1. gas-phase reaction Hf(CH3)2Cp2 + SiH(OSiH3)3 → HfH(CH3)Cp2 + Si(CH3)(OSiH3)3, second reactant: a molecular model of a hydride; surface modeled: silica: ωB97X-D3(BJ) entropy of activation at 298 K with respect to the free reactants (singlet channel, 1 bar standard state) -233.0 J/(mol K), zero-point vibrational energy contribution to the enthalpy of activation from separated reactants along the singlet path 13.9 kJ/mol
2. decomposition of adsorbed Al(acac)Cl to adsorbed Al(acac) and an adsorbed chlorine atom on the Al/Co-terminated (110) surface of CoAl, acac: acetylacetonate: harmonic transition-state theory on RPBE//rev-vdW-DF2 log10 of the reverse rate coefficient in s⁻¹ per surface site at 300 °C, for unit coverages of the reacting species 5.1